Simulation summary

dissociation of adsorbed RuF$_2$ into adsorbed RuF and F on the Al/Ru-terminated RuAl(110) surface by RPBE//rev-vdW-DF2 -> activation barrier relative to the adsorbed reactant 0.59 eV
Ir(CH$_2$CHCH$_2$)(CO)$_3$(ads) → Ir(CH$_2$CHCH$_2$)(CO)$_2$(ads) + CO(ads) on O-covered Ir(211), initial O coverage 7.7 atoms nm⁻², A = 1.82 nm² by rev-vdW-DF2 (remark: this method missed its lab check on clean surfaces' barriers; an adsorbed state may be short-lived; it may split as it lands) -> activation barrier relative to the adsorbed reactant 0.02 eV